Calculated properties

At the B2GP-PLYP-D3(BJ)//ωB97X-D3(BJ) level, the gas-phase dissociative ionization e⁻ + SiMe3(iPr) → SiMe2(iPr) + CH3⁺ + 2 e⁻ (remark: not checked against measurements) shows a thermochemical threshold at 0 K of 13.62 eV.